SnGe3 in R-3m by r2SCAN meta-GGA → electronic density of states near the Fermi level (within about 0.4 eV) 0.054 states/eV per atom
TaVB2 in Pm by DFT-LDA → electronic density of states near the Fermi level (within about 0.4 eV) 0.287 states/eV per atom
Mg2Pt6B in P4/mmm, neutral O interstitial, 36-atom cell by r²SCAN+rVV10 → electronic density of states near the Fermi level (within about 0.4 eV) 0.550 states/eV per atom
orthorhombic ditantalum silicide in Pnma by DFT (PBEsol) → electronic density of states near the Fermi level (within about 0.4 eV) 0.360 states/eV per atom
tetragonal Au₃Ge₄La₂Pd in P-4m2, Al_Ge (site 2 of 3), on 1 of 16 sublattice sites by r²SCAN+SOC → electronic density of states near the Fermi level (within about 0.4 eV) 0.406 states/eV per atom
orthorhombic AsMgRu in Pnma, Mg_Ru⁰, 24-atom host supercell by HSE06 hybrid DFT → electronic density of states near the Fermi level (within about 0.4 eV) 0.297 states/eV per atom
tetragonal B₂Ti₂V in P4/mbm by OFR2 → electronic density of states near the Fermi level (within about 0.4 eV) 0.891 states/eV per atom
Sc4GeCBi in P21/m, Au substituting for Bi, 1 in 4 by MS-B86bl → electronic density of states near the Fermi level (within about 0.4 eV) 0.395 states/eV per atom
hexagonal AsRhSr in P6₃/mmc, La_Sr, on 1 of 8 sublattice sites by AM05 → electronic density of states near the Fermi level (within about 0.4 eV) 0.771 states/eV per atom
tetragonal CrTa₂V in P4/mmm by HISS → electronic density of states near the Fermi level (within about 0.4 eV) 0.876 states/eV per atom
tetragonal MgPd₉Ta₂ in P4/mmm, Mo_Ta, on 1 of 8 sublattice sites by r2SCAN meta-GGA → electronic density of states near the Fermi level (within about 0.4 eV) 0.249 states/eV per atom, spin polarisation of the electronic states near the Fermi level 30.87 %, largest local magnetic moment (spin contribution) 1.735 μB
tetragonal CrHfPt₆ in P4/mmm by MS-PBEl → electronic density of states near the Fermi level (within about 0.4 eV) 0.781 states/eV per atom, spin polarisation of the electronic states near the Fermi level 46.58 %, largest local magnetic moment (spin contribution) 3.206 μB